Compound, System, Functional, Remark, Bond distance R(C–H) [Å], d_min(C–C) [Å], Longest C–C bond [Å], Bond distance R(C–Ni) [Å], Perpendicular height above the outermost heavy atom of the adsorbate-free substrate [Å]
Ru(0001) with one hcp-bound O atom per four top-layer Ru atoms (2×2 periodicity), "C atom (bonded to H, 2 C and Ni; one of 4 alike) of intact adsorbed NiCp2, coverage 0.99 per nm²", r²SCAN+rVV10, "partly dissociated, with a bond stretched by over 18%", 1.08, 1.40, 1.43, 2.30, 2.6